Computed values

formula; space group; system; method; remark; result
monoclinic HfO2; P21/c; F on O's site next to Y on Hf's site, charge -1, spin 1/2, on the O site with 3 Hf at a mean 2.08 Å, about C1 symmetry, nucleus: Hf with 6 O at 2.07 to 2.27 Å and 1 F at 2.16 Å, with the most spin; r2SCAN on HSE06 geometries; "hardly checked against measurements for such a metal; the orbital term is left out, and may be large; the isotropic part lacks core polarization"; "isotropic hyperfine coupling constant of ¹⁷⁷Hf -12.0 MHz; ¹⁷⁷Hf anisotropic hyperfine parameter b (A∥ = a + 2b) 5.58 MHz"
Ni(CO)2 adsorbed on Al-terminated NiAl(100); -; -; rev-vdW-DF2; -; "net Bader charge of the adsorbate -1.75 e; ΔWF on adsorption, 1.0 nm² per adsorbate 0.46 eV; wavenumber of the stiffest harmonic adsorbate mode 1960 1/cm"
bare rutile SnO₂(110); -; band of the Mo-O stretch of O bonded to Mo and Sn (one mode per cell) at the reacting site after the step MoO2Cl2 → MoO2Cl* + Cl*, A_cell = 1.3 nm²; rev-vdW-DF2; "such values missed their lab check in r2SCAN+rVV10; the product may have lower forms"; ν̃_harm 769 1/cm
In-Ga-Zn oxide (amorphous, 1:3:6 metal atomic ratio); -; "O atom (bonded to 1 Ga and 3 Zn; 3.45 Å from the defect) at interstitial H (charge -1; as a hydroxyl; nearest metals Zn at 2.6 Å, Zn at 2.7 Å, Zn at 2.9 Å, Ga at 3.0 Å and In at 3.2 Å)"; r2SCAN; "not checked against measurements; a learned potential made the glass; it may ionize in a larger cell; metals trap two of the electrons, and in HSE06 such forms are almost never as stable as charge +1; without the cell's charged background, about 0.2 eV higher per unit of positive charge; with the core hole its sign may differ"; "O 1s BE shift (initial state only) vs. mean O BE of the defect-free film 0.26 eV; ΔEB(O 1s, initial state) with respect to the same site in the defect-free cell -0.05 eV"
missing oxygen atom near the interface of o-Hf₀.₅Zr₀.₅O₂(100) on a-Al₂O₃; -; 5.8 Å into orthorhombic Hf₀.₅Zr₀.₅O₂ from interface 2, site bonded to 2 Hf + 1 Zr; HSE06; "one site in one model; this method missed its lab check"; "frozen-geometry +1 → 0 transition level above the valence-band top of orthorhombic Hf₀.₅Zr₀.₅O₂ 5.07 eV; reorganisation energy released in charge state 0 after vertical charge transition from +1 0.94 eV; frozen-geometry 0 → +1 transition level above the valence-band top of orthorhombic Hf₀.₅Zr₀.₅O₂ 3.10 eV; reorganisation energy released in charge state +1 after vertical charge transition from 0 1.03 eV; configuration-coordinate difference ΔQ between the +1 and 0 charge states 3.4 amu^½ Å"
Mo2C; Pbcn; N trapped at a vacancy of Mo, N next to 5 Mo, host C displaced off the lattice sites; r2SCAN; "not checked against measurements; the lowest interstitial has a host atom off its site, which may take a high barrier to reach; in the undisturbed crystal it would dissolve less, bind to vacancies more strongly and perhaps move faster"; "binding energy of interstitial nitrogen to the vacancy excluding ZPE (positive for attraction) 1.01 eV; interstitial N–vacancy binding energy including zero-point energy (positive = attractive) 1.01 eV"
a-Si₃N₄ surface model with 4.3 NH₂ sites and 4.3 NH sites per nm²; -; etch step (*N)2(*NH)SiF + HF(g) + HF(g) → (*N)(*NH)SiF2 + *NH + HF(g) (HF breaking the Si-N back bond (to *N), with a second HF as the proton's relay), Si center, neighbors before reaction F (1.61 Å), N (1.70 Å), N (1.78 Å) and N (1.82 Å), scission of the 1.78 Å bond, 1.16 nm² cell; r2SCAN+rVV10; "this method missed its lab check on barriers; a higher saddle may lie on the way; its edge-sharing tetrahedra may be unusually reactive; one patch of a glass that a learned potential made; one site of one small amorphous model; the surface is metastable, as it has a lower form"; "ΔE‡ measured from the separated reactants -0.23 eV; reverse barrier height measured from the adsorbed product state 1.72 eV"
diamond cubic silicon; Fd3̄m; defect pair of Bi at a substitutional site and interstitial F (Bi_Si–Fᵢ), M_tot = 0 μ_B at q = +2, M_tot = 1 μ_B at q = +1; DD-r2SCAN; "one charge is never the lowest (negative U); the pair isn't bound at some charges"; "(+2/+1) defect level above the top of the valence band 0.72 eV; (+2/+1) defect level below the bottom of the conduction band 0.43 eV"
amorphous In-Ga oxide (In:Ga = 1:5); -; "Ga atom (neighbours O at 1.84, 1.85, 1.90 and 2.28 Å; H at 1.59 Å; nearest metal Ga at 2.99 Å; 1.59 Å from the defect) at an O vacancy holding one H (charge +1; as H on metal; the missing O was bonded to 3 Ga; nearest metals Ga at 1.8 Å, Ga at 2.0 Å, Ga at 2.1 Å, Ga at 3.1 Å and Ga at 3.6 Å)"; HSE06 on r2SCAN geometries; "such values missed their lab check; a learned potential made the glass"; "⁷¹Ga quadrupole coupling C_Q (eQV_zz/h) 7.3 MHz; quadrupole asymmetry parameter η 0.74"
NbSi2; P6222; Cr on Si's site, rich limits set by the pure elements or spontaneous vacancies, ignoring other compounds; optB86b-vdW on r2SCAN geometries; not checked against measurements; "Cr impurity formation energy in the Nb-rich limit, referenced to bulk Cr 1.24 eV; Cr impurity formation energy in the Si-rich limit, referenced to bulk Cr 2.04 eV"
5-coordinated surface site of ScF₃ (100); -; ligand transfer F* + HBr → Br* + HF, which hands Br to a top Sc atom (originally bonded to 5 F), A = 1.62 nm² per surface cell; RPBE//r2SCAN+rVV10; "r2SCAN+rVV10 missed its lab check on barriers; a higher saddle may lie on the way; a lower path may exist; a more strongly bound state lies off this path; the saddle covers only a later part of the step; the saddle may be that of another motion"; overall barrier height with desorption, max(Ej − Ei) for state j after state i 0.70 eV
amorphous Si2N2O with 1.7 NH2, 3.4 OH and 3.4 NH per nm²; -; etch step (*NH)2(*O)Si(OH) + HF(g) + NH3(g) → (*NH)2(*O)SiF + H2O(g) + NH3(g) (HF replacing OH, with NH3 as the proton's relay), at the Si that starts bonded to O at 1.62, O at 1.66, N at 1.70 and N at 1.73 Å, whose 1.62 Å bond breaks, 1.18 nm² cell; RPBE//r2SCAN+rVV10; "not checked against measurements; a proton is already shared or passed in the adsorbed state; one patch of a glass that a learned potential made; one site of one small amorphous model; the surface is metastable, as it has a lower form"; coadsorption energy E_coads of both reactant molecules (negative = bound) -0.97 eV